Simulation summary

Q: What does PET-OMAD-S (machine-learned potential) give for Ba3W2O9 (R-3c) (+1.5% shear strain between [1-100] and [0001])?
A: The ΔE vs. the undeformed cell is 0.124 meV atom⁻¹ and the shear stress τ is 0.189 GPa.

Task: estimate the DFT-PBE result for Sr2HfTiO6 (I4/m) (-1% uniaxial strain along [110]).
Answer: ΔE vs. the undeformed cell 1.128 meV atom⁻¹ and uniaxial tensile stress (negative in compression) -2.593 GPa

Task: estimate the SevenNet-l3i5 (machine-learned potential) result for monoclinic ordered HfSnS$_{3.5}$Se$_{0.5}$ (Cm) (uniaxially strained by +1% along [001]).
Answer: ΔE vs. the undeformed cell 0.390 meV atom⁻¹ and uniaxial tensile stress (negative in compression) 0.501 GPa

Q: What does PET-OMat-S (machine-learned potential) give for CsCl-type HgMn (Pm-3m) (uniaxially strained by -1% along [001])?
A: The ΔE vs. the undeformed cell is 0.042 meV atom⁻¹ and the uniaxial tensile stress (negative in compression) is -0.125 GPa.

Q: What does PET-OMAD-S+D3(BJ) (machine-learned potential) give for Bi3Te2Se (P3m1) (-4.5% uniaxial strain along [1-100])?
A: The ΔE vs. the undeformed cell is 5.583 meV atom⁻¹ and the uniaxial tensile stress (negative in compression) is -1.200 GPa.

Task: estimate the PET-OMat-S (machine-learned potential) result for Tb2BiO2 (I4/mmm) (-3% biaxial strain in the (100) plane).
Answer: ΔE vs. the undeformed cell 14.75 meV atom⁻¹ and avg. in-plane stress (+ = tension) -3.979 GPa

Task: estimate the SevenNet-l3i5 (machine-learned potential) result for orthorhombic Fe$_{3}$Ni$_{3}$AlSb (Amm2) (under biaxial strain of +0.75% in the (001) plane).
Answer: ΔE vs. the undeformed cell 0.827 meV atom⁻¹ and avg. in-plane stress (+ = tension) 1.397 GPa

Q: What does MACE-MPA-0+D3(BJ) (machine-learned potential) give for wurtzite CdS (P6$_{3}$mc) (uniaxially strained by +1% along [11-20])?
A: The ΔE vs. the undeformed cell is 0.211 meV atom⁻¹ and the uniaxial tensile stress (negative in compression) is 0.274 GPa.

Task: estimate the PET-OMAD-S (machine-learned potential) result for trigonal ordered Ge$_{1.5}$Si$_{1.5}$N$_{4}$ (P3) (+3% biaxial strain parallel to (11-20), zero out-of-plane strain).
Answer: ΔE vs. the undeformed cell 28.84 meV atom⁻¹ and avg. in-plane stress (+ = tension) 12.72 GPa

Q: What does PET-OMat-S (machine-learned potential) give for Zn3WN4 (Pmn21) (-2.4% biaxial strain in the (100) plane)?
A: The ΔE vs. the undeformed cell is 10.67 meV atom⁻¹ and the avg. in-plane stress (+ = tension) is -5.540 GPa.

Task: estimate the PET-MAD-S 1.6 (machine-learned potential) result for BaSrTa2O6 (P4/mmm) (+1.6% uniaxial strain along [100]).
Answer: ΔE vs. the undeformed cell 3.514 meV atom⁻¹ and uniaxial tensile stress (negative in compression) 5.202 GPa

Task: estimate the DFT-PBEsol result for an ultrathin sheet of PtSSe (isotropic in-plane strain of +1.5%).
Answer: ΔE vs. the undeformed cell 5.250 meV atom⁻¹ and average in-plane stress (tensile positive) 1.498 N/m

Task: estimate the PET-OMat-S+D3(BJ) (machine-learned potential) result for hexagonal ordered W$_{0.25}$Mo$_{0.75}$S$_{2}$ (P-6m2) (under biaxial strain of +2% in the (0001) plane).
Answer: ΔE vs. the undeformed cell 11.22 meV atom⁻¹ and avg. in-plane stress (+ = tension) 5.028 GPa

Task: estimate the DFT-PBE result for trigonal Si$_{2}$CGe (P3m1) (under biaxial strain of +1.5% in the (0001) plane) (remark: doubtful).
Answer: ΔE vs. the undeformed cell 4.734 meV atom⁻¹

Task: estimate the DFT-r2SCAN result for an ultrathin sheet of GaS (isotropic in-plane strain of +2.4%).
Answer: ΔE vs. the undeformed cell 10.80 meV atom⁻¹ and average in-plane stress (tensile positive) 2.549 N/m

Q: What does GFN1-xTB (tight binding) give for zinc blende AlAs (F-43m) ([110], [001] shear strain component = +4.5%)?
A: The ΔE vs. the undeformed cell is 5.193 meV atom⁻¹ and the shear stress τ is 1.708 GPa.

Task: estimate the GFN1-xTB (tight binding) result for monoclinic Bi$_{3}$SbTe$_{6}$ (Pm) (under biaxial strain of +3% in the (001) plane).
Answer: ΔE vs. the undeformed cell 9.772 meV atom⁻¹ and avg. in-plane stress (+ = tension) 1.703 GPa

Q: What does PET-OMat-S (machine-learned potential) give for rhombohedral ordered ZnS$_{0.6}$Se$_{0.4}$ (R3m) (uniaxially strained by +1.2% along [1-100])?
A: The ΔE vs. the undeformed cell is 0.819 meV atom⁻¹ and the uniaxial tensile stress (negative in compression) is 1.008 GPa.

Task: estimate the DFT-PBEsol result for an ultrathin sheet of GeSe (isotropic in-plane strain of +0.5%).
Answer: ΔE vs. the undeformed cell 0.241 meV atom⁻¹ and average in-plane stress (tensile positive) 0.338 N/m

Task: estimate the DFT-r2SCAN result for monoclinic Na$_{6}$ZnSn$_{2}$ (C2/m) (under biaxial strain of -0.8% in the (010) plane).
Answer: ΔE vs. the undeformed cell 0.918 meV atom⁻¹ and avg. in-plane stress (+ = tension) -0.273 GPa

Q: What does DFT-PBEsol give for PbBiO2Cl (Cmcm) (-2% biaxial strain in the (100) plane)?
A: The ΔE vs. the undeformed cell is 6.720 meV atom⁻¹ and the avg. in-plane stress (+ = tension) is -2.670 GPa.

Task: estimate the DFT-PBE result for monoclinic ordered GeS$_{0.75}$Se$_{1.25}$ (C2) (under biaxial strain of -1% in the (001) plane).
Answer: ΔE vs. the undeformed cell 0.843 meV atom⁻¹ and avg. in-plane stress (+ = tension) -0.469 GPa

Q: What does PET-OMat-S+D3(BJ) (machine-learned potential) give for monoclinic HfSnS$_{2}$Se$_{2}$ (P2/m) (under biaxial strain of +3% in the (100) plane)?
A: The ΔE vs. the undeformed cell is 15.77 meV atom⁻¹ and the avg. in-plane stress (+ = tension) is 3.329 GPa.

Task: estimate the DFT-PBEsol result for monoclinic Sc$_{5}$InN$_{6}$ (C2/m) (under biaxial strain of -1% in the (100) plane).
Answer: ΔE vs. the undeformed cell 3.439 meV atom⁻¹ and avg. in-plane stress (+ = tension) -4.675 GPa